| compound | system | theory | remark | result |
|---|---|---|---|---|
| metathesis reaction CrO2Cl2 + SiH2Cl2 → CrH(O)2Cl + SiHCl3 in the gas phase | - | ωB97X-D3(BJ) | a species has a lower, rearranged form | S(products) − S(reactants) at 298 K and 1 bar 6.5 J/(mol K); ΣZPE(products) − ΣZPE(reactants) -2.4 kJ mol⁻¹ |
| the gas-phase protolysis Si(OCH3)4 + N2H4 → Si(NHNH2)(OCH3)3 + CH3OH | - | ωB97X-D3(BJ) | - | S(products) − S(reactants) at 298 K and 1 bar 14.4 J/(mol K); ΣZPE(products) − ΣZPE(reactants) -2.8 kJ mol⁻¹ |
| the gas-phase reaction Hf(N(CH3)2)4 + Si(NH2)4 → Hf(N(CH3)2)3(NH2) + Si(NH2)3(N(CH3)2) | second reactant: a molecular model of an amino group; surface modeled: silicon nitride | ωB97X-D3(BJ) | - | S(products) − S(reactants) at 298 K and 1 bar 29.1 J/(mol K); ΣZPE(products) − ΣZPE(reactants) -1.0 kJ mol⁻¹ |
| gas-phase protolysis Cu(hfac)(vtms) + HI → Cu(vtms)I + Hhfac | Hhfac: hexafluoroacetylacetone (enol), hfac: hexafluoroacetylacetonate, vtms: vinyltrimethylsilane, SiC5H12 | ωB97X-D3(BJ) | - | S(products) − S(reactants) at 298 K and 1 bar 48.3 J/(mol K); ΣZPE(products) − ΣZPE(reactants) 14.8 kJ mol⁻¹ |
| the gas-phase protolysis Sn(CH3)4 + CH3CH2OH → Sn(CH3CH2O)(CH3)3 + CH4 | - | ωB97X-D3(BJ) | - | S(products) − S(reactants) at 298 K and 1 bar -12.8 J/(mol K); ΣZPE(products) − ΣZPE(reactants) -2.5 kJ mol⁻¹ |
| gas-phase ligand exchange Cu(P(CH3)3)(acac) + BH3 → CuH(P(CH3)3) + BH2OC(CH3)(CHC(CH3)(O)) | acac: acetylacetonate | ωB97X-D3(BJ) | - | S(products) − S(reactants) at 298 K and 1 bar -2.8 J/(mol K); ΣZPE(products) − ΣZPE(reactants) 11.1 kJ mol⁻¹ |
| gas-phase formation of SiF3N(CH3)2 and H2 from SiHF2N(CH3)2 and HF by protonolysis | - | ωB97X-D3(BJ) | - | S(products) − S(reactants) at 298 K and 1 bar -34.6 J/(mol K); ΣZPE(products) − ΣZPE(reactants) -12.5 kJ mol⁻¹ |
| gas-phase protolysis Pt(MeCp)(CH3)3 + CH3CH(CH3)OH → Pt(CH3CH(CH3)O)(MeCp)(CH3)2 + CH4 | - | ωB97X-D3(BJ) | - | S(products) − S(reactants) at 298 K and 1 bar -57.7 J/(mol K) |
| gas-phase insertion Ni(tmeda)Cl2 + SiF2 → Ni(SiClF2)(tmeda)Cl | tmeda: tetramethylethylenediamine | ωB97X-D3(BJ) | - | S(products) − S(reactants) at 298 K and 1 bar -200.3 J/(mol K); ΣZPE(products) − ΣZPE(reactants) 10.6 kJ mol⁻¹ |
| gas-phase protolysis SiH(N(CH3)2)3 + HCl → SiCl(N(CH3)2)3 + H2 | - | ωB97X-D3(BJ) | - | S(products) − S(reactants) at 298 K and 1 bar -19.6 J/(mol K); ΣZPE(products) − ΣZPE(reactants) -7.6 kJ mol⁻¹ |
| gas-phase formation of SiH(OCH3)3 and HCl from SiHCl(OCH3)2 and CH3OH by protonolysis | - | ωB97X-D3(BJ) | - | S(products) − S(reactants) at 298 K and 1 bar -16.4 J/(mol K); ΣZPE(products) − ΣZPE(reactants) -9.7 kJ mol⁻¹ |
| the gas-phase insertion Pt(CH3)3Cp + SiHCl → Pt(SiHClCH3)(CH3)2Cp | - | ωB97X-D3(BJ) | - | S(products) − S(reactants) at 298 K and 1 bar -188.3 J/(mol K); ΣZPE(products) − ΣZPE(reactants) 11.6 kJ mol⁻¹ |
| metathesis reaction Pt(CH2CHCH2)2 + BH3 → PtH(CH2CHCH2) + BH2CH2CHCH2 in the gas phase | - | ωB97X-D3(BJ) | - | S(products) − S(reactants) at 298 K and 1 bar 57.8 J/(mol K); ΣZPE(products) − ΣZPE(reactants) 4.1 kJ mol⁻¹ |
| gas-phase formation of V(OOH)Cl3 and HCl from VCl4 and H2O2 by protonolysis | - | ωB97X-D3(BJ) | - | S(products) − S(reactants) at 298 K and 1 bar -7.9 J/(mol K); ΣZPE(products) − ΣZPE(reactants) -7.4 kJ mol⁻¹ |
| gas-phase reaction Rh(OAc)3 + NH3 → Rh(NH2)(OAc)2 + AcOH | - | PBE0-D3(BJ) | not checked against measurements | reaction entropy at a temperature of 298 K and a pressure of 1 bar 48 J/(mol K) |
| gas-phase ligand exchange Ni(dmap)2 + Si2H6 → NiH(dmap) + CH3N(CH3)CH2CH(CH3)OSiH2SiH3 | dmap: 1-dimethylamino-2-propoxide | ωB97X-D3(BJ) | - | S(products) − S(reactants) at 298 K and 1 bar 61.2 J/(mol K); ΣZPE(products) − ΣZPE(reactants) -4.2 kJ mol⁻¹ |
| metathesis reaction GaH2(C2H5) + SiH4 → GaH3 + SiH3CH2CH3 in the gas phase | - | ωB97X-D3(BJ) | - | S(products) − S(reactants) at 298 K and 1 bar -1.7 J/(mol K); ΣZPE(products) − ΣZPE(reactants) 0.4 kJ mol⁻¹ |
| gas-phase ligand exchange Ti(N(CH3)2)2Cl2 + Zn(C2H5)2 → Ti(N(CH3)2)2(C2H5)Cl + Zn(C2H5)Cl | - | ωB97X-D3(BJ) | - | S(products) − S(reactants) at 298 K and 1 bar -5.2 J/(mol K); ΣZPE(products) − ΣZPE(reactants) -1.6 kJ mol⁻¹ |
| homogeneous gas reaction MoOCl4 + HBr → Mo(OH)BrCl4 (addition route) | - | ωB97X-D3(BJ) | - | S(products) − S(reactants) at 298 K and 1 bar -136.1 J/(mol K); ΣZPE(products) − ΣZPE(reactants) 12.8 kJ mol⁻¹ |
| the gas-phase ligand exchange RuO(CH3)2F2 + Al(CH3)3 → RuO(CH3)3F + Al(CH3)2F | - | ωB97X-D3(BJ) | - | S(products) − S(reactants) at 298 K and 1 bar 6.9 J/(mol K); ΣZPE(products) − ΣZPE(reactants) 5.7 kJ mol⁻¹ |
| the gas-phase ligand exchange Pt(CH3)3Cp + Al(CH3)3 → Pt(CH3)4 + Al(CH3)2Cp | - | ωB97X-D3(BJ) | - | S(products) − S(reactants) at 298 K and 1 bar 8.0 J/(mol K); ΣZPE(products) − ΣZPE(reactants) -2.6 kJ mol⁻¹ |
| abstraction reaction H + Zr(N(CH3)2)4 → Zr(CH3NCH2)(N(CH3)2)3 + H2 (gas phase) | - | ωB97X-D3(BJ) | - | S(products) − S(reactants) at 298 K and 1 bar 17.7 J/(mol K); ΣZPE(products) − ΣZPE(reactants) -6.5 kJ mol⁻¹ |
| gas-phase formation of SiCl3OCH2CH3 and H2 from SiHCl3 and CH3CH2OH by protonolysis | - | ωB97X-D3(BJ) | - | S(products) − S(reactants) at 298 K and 1 bar -45.3 J/(mol K); ΣZPE(products) − ΣZPE(reactants) -18.8 kJ mol⁻¹ |
| the gas-phase insertion MoF5 + SiF2 → Mo(SiF3)F4 | - | ωB97X-D3(BJ) | - | S(products) − S(reactants) at 298 K and 1 bar -168.1 J/(mol K); ΣZPE(products) − ΣZPE(reactants) 8.8 kJ mol⁻¹ |